{"formula": "AuCuLa2Se4", "sg": "#28", "case": "-1.2% (001) biaxial strain", "xc": "DFT-PBEsol", "calculated direct band gap [eV]": 1.019}
{"formula": "Sr2BiNbO6", "sg": "Pmm2", "xc": "DFT-PBE", "calculated direct band gap [eV]": 2.008}
{"formula": "tin(IV) chloride", "sg": "#13", "case": "+1.6% (001) biaxial strain", "xc": "HSE06@PBE", "calculated direct band gap [eV]": 3.777}
{"formula": "SnGe3Se3Te", "sg": "Pm", "xc": "LDA (VWN)", "calculated direct band gap [eV]": 0.495}